Computed values

With r2SCAN, we obtain for Ag1 Zn1 Zr6 (Pm3̄) a unit-cell parameter a of 5.518 angstrom, a theoretical density of 7.122 g/cm³, a mean nearest-neighbor separation of 2.834 angstrom and an average distance between Zn and its 12 nearest neighbours of 3.083 angstrom.

With r2SCAN, we obtain for a Si_{Sn} center (11-fold site) in Rh3 Sc2 Sn2 (R3m) (1 out of 8) a unit-cell parameter a of 4.479 angstrom, a c of 21.64 angstrom, a mean distance between the dopant and its 11 nearest neighbours of 2.865 angstrom and a relative change in volume per atom of -1.552 %.

Calculations on Co substituting for Ir in Sc6IrTe2 (P31m) (1 in 6) with r2SCAN yield a unit-cell parameter a of 7.741 angstrom, a c of 3.822 angstrom, a mean distance between the dopant and its 9 nearest neighbours of 2.737 angstrom and a relative change in volume per atom of -0.408 %.

With HSE06, we obtain for Zr substituting for Mo (site 2 of 2) in alpha-NiMoO4 (C2/m) (1 in 4) a unit-cell parameter a of 9.622 angstrom, a lattice constant b of 8.532 angstrom, a c of 7.725 angstrom, a mean distance between the dopant and its 4 nearest neighbours of 1.991 angstrom and a relative change in volume per atom of -1.375 %.